Computed values

We ran G0W0@ωB97X-D3(BJ)//ωB97X-D3(BJ) on gaseous SiCl3(NiPr2) (name: trichloro(diisopropylamino)silane) (remark: not checked against measurements) and found that its vertical ionization energy from occupied level 26 (counted from the HOMO, degenerate levels as one) is 28.4 eV.